Computed values

L12 PuPd3 (Pm-3m) by GGA-PBEsol => enthalpy of formation -0.11 eV atom⁻¹
CrLaN4Y (#11) by MACE-MPA-0 (machine-learned potential) => enthalpy of formation -1.19 eV atom⁻¹
C2N3Ti5 (#71) by HSE => enthalpy of formation -1.55 eV atom⁻¹
Hf3P5Ti (#8) by PET-MAD-S 1.6 (machine-learned potential) => enthalpy of formation -1.21 eV atom⁻¹
Ag3Cu3Ti4 (#38) by PET-OMat-S (machine-learned potential) (remark: not the ground state) => enthalpy of formation 0.05 eV atom⁻¹
Pt4Si4Zr3 (#71) by HSE => enthalpy of formation -1.20 eV atom⁻¹
ordered Sn0.5Ge0.5Se0.625Te0.375 (#6) by r2SCAN+rVV10 => enthalpy of formation -0.25 eV atom⁻¹
Cd3Al2GaAs3Se3 (Cm) by HSE => enthalpy of formation -0.64 eV atom⁻¹
HfScMn4Al8 (P4/mmm) by rVV10 => enthalpy of formation -0.30 eV atom⁻¹
Be2CdSe3 (Fdd2) by GGA-PBEsol => enthalpy of formation -0.67 eV atom⁻¹
HRbS (#160) by PET-OMat-S (machine-learned potential) => enthalpy of formation -0.79 eV atom⁻¹ [measured: HRbS (R-3m): formation enthalpy = -62.4 kcal/mol, or -0.902 eV/atom (298 K)]
ordered Cd0.75Zn0.25S0.25Te0.25Se0.5 (#38) by BEEF-vdW => enthalpy of formation -0.55 eV atom⁻¹
InAlCl6 (C2) by rVV10 => enthalpy of formation -1.50 eV atom⁻¹
Cr3N4Ta4W (#107) by GGA-PBEsol => enthalpy of formation -0.88 eV atom⁻¹
Ti2VGe6 (C222) by MS-PBEl (remark: doubtful: it includes the strain energy of another functional's geometry) => enthalpy of formation -0.42 eV atom⁻¹
AgCu3In4Te8 (#8) by r²SCAN => enthalpy of formation -0.32 eV atom⁻¹
Au2MgSrZn2 (#164) by rMS-RPBEl (remark: doubtful: it includes the strain energy of another functional's geometry) => enthalpy of formation -0.55 eV atom⁻¹
ordered Ga0.2Al0.8P0.4As0.6 (#119) by GGA-PBEsol => enthalpy of formation -0.45 eV atom⁻¹
Br3Cs2F2I (#107) by GGA-PBEsol => enthalpy of formation -1.52 eV atom⁻¹
BiO5PPb (#2) by r²SCAN => enthalpy of formation -1.93 eV atom⁻¹
HfZrZn2Ga4 (I4/mmm) by r2SCAN-L => enthalpy of formation -0.42 eV atom⁻¹
HfS6VZr (#146), isolated sheet, 1L by LDA (remark: doubtful: it includes the strain energy of another functional's geometry) => enthalpy of formation -1.32 eV atom⁻¹
S3Se5Sn2TaTi (#6) by rev-vdW-DF2 => enthalpy of formation -0.71 eV atom⁻¹
In3AlGa2N5As (Cm) by PET-OMat-S (machine-learned potential) => enthalpy of formation -0.11 eV atom⁻¹